At the MGGAC level, beta-W shows a density of states within about 0.4 eV of the Fermi level of 0.366 states/eV per atom.
At the DFT-PBEsol level, RbKBa<sub>4</sub>Bi<sub>2</sub>O<sub>10</sub> (space group C2/m, monoclinic) shows a shear modulus (Hill average) of 27.86 GPa, a Young's modulus (Hill average) of 74.35 GPa, a highest zone-centre vibration of the computed cell of 615.1 cm⁻¹, an energy of mixing from KBa2BiO5 and RbBa2BiO5 in the Immm structure of -0.267 meV/atom, a Poisson's ratio (Hill average) of 0.334 and a longitudinal speed of sound in a polycrystal of 4.249 km/s.
According to r2SCAN+D3(BJ)-ATM, a Zn dopant on a Ga site (Zn<sub>Ga</sub>) in CuGaW<sub>2</sub>O<sub>8</sub> (space group C2/c, monoclinic) (1 of 4 replaced) has a calculated widest gap near the Fermi level of 0.870 eV and a calculated gap between filled and empty levels of 0.000 eV.
At the DFT-PBEsol level, neutral interstitial S (S<sub>i</sub>) in Zr<sub>4</sub>AsN<sub>2</sub>S (space group P-6m2, hexagonal) (32-atom cell, μ<sub>i</sub> = μ<sub>i</sub>(pure element)) shows a defect formation energy of 3.16 eV.
Experimentally, undoped Zn2TiO4 (cubic inverse spinel, Fd-3m) has an optical gap of 3.44 eV (direct Tauc plot, phase assigned within multiphase powder, diffuse reflectance Tauc plot). According to DFT-PBEsol, a Se dopant on an O site (Se<sub>O</sub>) (next to 1 Ti and 3 Zn) in tetragonal Zn<sub>2</sub>TiO<sub>4</sub> (1 of 16 replaced) has a calculated widest gap near the Fermi level of 1.514 eV and a calculated gap between filled and empty levels of 1.514 eV.
At the rVV10 level, a neutral W vacancy defect (Vac<sub>W</sub>) in FeWO<sub>4</sub>Cl (space group P4/nmm, tetragonal) (28-atom supercell) (remark: not the ground state) shows a net spin moment of the cell of 14 μB.
At the hybrid DFT (HSE06) level, TaRuCuPt<sub>3</sub> (space group R3m, rhombohedral) shows a calculated band gap of 0.00 eV.
According to TASK, Ta3Mo (space group Immm) has a calculated band gap of 0.00 eV.